An O atom (of a hydroxyl; neighbours Zn at 2.11 Å (which has 4 O), In at 2.28 Å (6 O), In at 2.37 Å (6 O); H at 0.975 Å; 0.97 Å from the defect) at interstitial H (charge +1; as a hydroxyl; nearest metals Zn at 2.5 Å, Zn at 2.5 Å, In at 2.8 Å, In at 2.8 Å and Ga at 2.9 Å) in a-InGaZnO4 at a low density of 5.24 g/cm³ was studied in r²SCAN (remark: not checked against measurements; a learned potential made the glass; includes a lasting rearrangement of the glass; without the cell's charged background, about 0.2 eV higher per unit of positive charge; with the core hole its sign may differ), where its initial-state O 1s binding energy relative to the average for oxygen in the defect-free film equals 0.86 eV and its change in the atom's initial-state O 1s binding energy on introducing the defect equals 0.85 eV.